DFT results

With HSEsol, we obtain for a 2D slab of GeSb2Te4 (GST-124) a calculated smallest direct gap of 1.094 eV.

Calculations on CaH2O2 (P-3m1) (+1.5% biaxial strain in the (0001) plane) with PBE0 yield a calculated smallest direct gap of 6.624 eV.

With DFT-PBE, we obtain for Sc2InAlN4 (Pmmm) a calculated smallest direct gap of 0.898 eV.

Calculations on GeSi2 (P3m1) with WC yield a calculated smallest direct gap of 1.116 eV.